ordered KSbS0.5Te0.5Se (P1, triclinic)
functional: GGA-PBEsol
excess enthalpy over a mechanical mixture of P1 K2Sb2SSe3 and P1 K2Sb2STe3: -1.128 meV per atom